| formula | case | theory | result |
|---|---|---|---|
| the reactant complex of the gas-phase protolysis Mo(CH3O)Cl4 + CH3OH → Mo(CH3O)2Cl3 + HCl | doublet | ωB97X-D3(BJ) | ΔS(298 K, 1 bar) relative to separated reactants -172.3 J/(mol K); total Hirshfeld charge of the reactant 1 fragment -0.19 e; N<sub>α</sub> − N<sub>β</sub> on the first reactant fragment 1.00 |
| an intermediate of the gas-phase ligand exchange Co(Me-amd)2 + Zn(C2H5)2 → Co(Me-amd)(C2H5) + Zn(Me-amd)(C2H5) | quartet, with both the old and the new bonds; Me-amd: N,N'-dimethylacetamidinate | ωB97X-D3(BJ) | ΔS(298 K, 1 bar) relative to separated reactants -208.8 J/(mol K); Co–Zn distance for the extra bond between the two reactants 2.46 Å; Mayer bond order of the extra cobalt–zinc bond connecting the two reactant fragments 0.18; N–Zn distance for the extra bond between the two reactants 2.27 Å; Mayer bond order of the extra nitrogen–zinc bond connecting the two reactant fragments 0.21; total Hirshfeld charge of the reactant 1 fragment 0.06 e |
| product complex (PC) for the ligand exchange InH<sub>2</sub>F(g) + AlH<sub>3</sub>(g) → InH<sub>3</sub>(g) + AlH<sub>2</sub>F(g) | spin-zero state | ωB97X-D3(BJ) | ΔS(298 K, 1 bar) relative to separated reactants -141.4 J/(mol K); In–Al distance for the extra bond between the two reactants 2.74 Å; Mayer bond order of the extra indium–aluminum bond connecting the two reactant fragments 0.32; In–H distance for the extra bond between the two reactants 1.94 Å; Mayer bond order of the extra indium–hydrogen bond connecting the two reactant fragments 0.38; total Hirshfeld charge of the reactant 1 fragment -0.07 e |
| gas-phase adduct of Zr(NH<sub>2</sub>)F<sub>3</sub> with NH<sub>3</sub> preceding protonolysis to Zr(NH<sub>2</sub>)<sub>2</sub>F<sub>2</sub> and HF | spin-zero state | ωB97X-D3(BJ) | ΔS(298 K, 1 bar) relative to separated reactants -145.6 J/(mol K); total Hirshfeld charge of the reactant 1 fragment -0.27 e |